Within r2SCAN meta-GGA, neutral H at an interstitial site in IrPdSi in F4̄3m, no. 216 (cell size N_atoms = 48) is found to have a largest host-atom relaxation distance of 0.091 Å.
A neutral native Cl interstitial in RbCaVCl₆ in P312, no. 149 (cell size N_atoms = 27) was studied in r2SCAN meta-GGA (remark: doubtful: the result may have an error that comes from the set-up or the analysis), where its largest host-atom relaxation distance equals 2.755 Å.
Within r2SCAN meta-GGA, neutral B at an interstitial site in Mo₈Ga₄₀Ge in R3̄, no. 148 (cell size N_atoms = 49) is found to have a largest host-atom relaxation distance of 0.440 Å.
A neutral C interstitial in MgAg8Sn2 in P-1 (33-atom cell) was studied in r2SCAN meta-GGA, where its largest host-atom relaxation distance equals 0.179 Å.
A neutral As interstitial in HfZrTiPdNi3As4 in P1 (33-atom cell) was studied in r2SCAN meta-GGA, where its largest host-atom relaxation distance equals 0.518 Å.
Within r2SCAN meta-GGA, a neutral Tc interstitial in KTcCl3 in Cc (40-atom cell) is found to have a largest host-atom relaxation distance of 1.515 Å.
A neutral S interstitial in In6Se3S2 in C2/m (33-atom cell) was studied in r2SCAN meta-GGA, where its largest host-atom relaxation distance equals 1.781 Å.
A neutral native Mg interstitial in MgAu₈Al₂ in P1̄, no. 2 (cell size N_atoms = 33) was studied in r2SCAN meta-GGA, where its largest host-atom relaxation distance equals 2.699 Å.
Within r2SCAN meta-GGA, a neutral native As interstitial in Sc₅TiAs₆ in C2/m, no. 12 (cell size N_atoms = 36) (remark: doubtful: the result may have an error that comes from the set-up or the analysis) is found to have a largest host-atom relaxation distance of 2.270 Å.
Neutral Li at an interstitial site in gallium antimonide (GaSb) (cell size N_atoms = 32) was studied in r2SCAN meta-GGA, where its largest host-atom relaxation distance equals 0.085 Å.
Neutral H at an interstitial site in Ta₈Pt in I4/mmm, no. 139 (cell size N_atoms = 27) was studied in r2SCAN meta-GGA, where its largest host-atom relaxation distance equals 0.051 Å.
Neutral O at an interstitial site in NaSrGaF₆ in P312, no. 149 (cell size N_atoms = 27) was studied in HSE06 hybrid DFT, where its largest host-atom relaxation distance equals 1.115 Å.
Within r2SCAN meta-GGA, neutral H at an interstitial site in TiTa₅Pt₂ in P4̄m2, no. 115 (cell size N_atoms = 32) is found to have a largest host-atom relaxation distance of 0.090 Å.
Within r2SCAN meta-GGA, the neutral Sn vacancy in Ca₃AuSn₃Ge₂ in P31m, no. 157 (cell size N_atoms = 27) is found to have a largest host-atom relaxation distance of 0.220 Å.
Neutral Li at an interstitial site in Ba₂Zr₆O₁₃ in C2/m, no. 12 (cell size N_atoms = 42) was studied in r2SCAN meta-GGA, where its largest host-atom relaxation distance equals 0.189 Å.
A neutral native Si interstitial in β-silicon nitride (cell size N_atoms = 28) was studied in r2SCAN meta-GGA, where its largest host-atom relaxation distance equals 0.269 Å.
Within r2SCAN meta-GGA, a neutral Cr vacancy in La2Cr2CSi2 in I4/mmm (35-atom cell) is found to have a largest host-atom relaxation distance of 0.168 Å.
Within r2SCAN meta-GGA, a neutral native P interstitial in Ba₄P₂S in I4₁/amd, no. 141 (cell size N_atoms = 28) is found to have a largest host-atom relaxation distance of 1.016 Å.
Within r2SCAN meta-GGA, a neutral Ge interstitial in La6GeAs3S2 in P-1 (36-atom cell) is found to have a largest host-atom relaxation distance of 0.494 Å.
The neutral Na vacancy in KNa₂Au₃P₂ in R3̄m, no. 166 (cell size N_atoms = 32) was studied in r2SCAN meta-GGA, where its largest host-atom relaxation distance equals 0.317 Å.
Within r2SCAN meta-GGA, a neutral native C interstitial in Hf₄C₃O in Cmmm, no. 65 (cell size N_atoms = 32) is found to have a largest host-atom relaxation distance of 1.292 Å.
Neutral Xe at an interstitial site in ordered Hf₀.₅Zr₀.₅GeAs in P4mm, no. 99 (cell size N_atoms = 24) was studied in r2SCAN meta-GGA, where its largest host-atom relaxation distance equals 3.353 Å.
A neutral H interstitial in Zr2RuGe2 in P4/mbm (30-atom cell) was studied in r2SCAN meta-GGA, where its largest host-atom relaxation distance equals 0.097 Å.
Neutral C at an interstitial site in TiCrIr₆ in P6̄m2, no. 187 (cell size N_atoms = 24) was studied in r2SCAN meta-GGA, where its largest host-atom relaxation distance equals 0.190 Å.
Neutral C at an interstitial site in Mg₃Y₃IrZn₂ in P31m, no. 157 (cell size N_atoms = 27) was studied in r2SCAN meta-GGA, where its largest host-atom relaxation distance equals 0.131 Å.
Within r2SCAN meta-GGA, a neutral W-on-Hf antisite (site 2 of 3) in Hf3Ti2W3C4 in P3m1 (48-atom cell) (remark: doubtful: the cells may differ in a second way, such as a distortion that only some of them made, so their differences needn't come from the stated change) is found to have a largest host-atom relaxation distance of 0.222 Å.
A neutral In vacancy (site 3 of 6) in In6N4PAs in P3m1 (36-atom cell) was studied in r2SCAN meta-GGA, where its largest host-atom relaxation distance equals 0.572 Å.
Within r2SCAN meta-GGA, neutral N at an interstitial site in Pd₃Ni₃Ge₂Si in P31m, no. 157 (cell size N_atoms = 27) is found to have a largest host-atom relaxation distance of 0.406 Å.
A neutral Zn interstitial in Sc2Au2Zn3 in C2/m (28-atom cell) was studied in r2SCAN meta-GGA, where its largest host-atom relaxation distance equals 1.165 Å.
Within r2SCAN meta-GGA, a neutral Bi interstitial in YRh2Bi2 in Pmmn (30-atom cell) is found to have a largest host-atom relaxation distance of 2.645 Å.
The neutral Ti vacancy (site 1 of 2) in Ti₃ZnO in Cmcm, no. 63 (cell size N_atoms = 30) was studied in r2SCAN meta-GGA, where its largest host-atom relaxation distance equals 0.112 Å.
Within r2SCAN meta-GGA, a neutral Sn interstitial in Ag6InSn in P-6m2 (24-atom cell) is found to have a largest host-atom relaxation distance of 2.159 Å.